* orthorhombic BeNF7 (Cmc21), element: Be, hole: whole: r²SCAN, with a whole hole first inflection point of the Be K-edge with a full core hole 118.4 eV, position of the first Be K-edge XANES peak (full core hole) 118.9 eV, Be K-edge XANES first-peak cross section (full core hole) 18.74 Mb, position of the most intense feature in the beryllium K-edge spectrum calculated with a full 1s hole 118.9 eV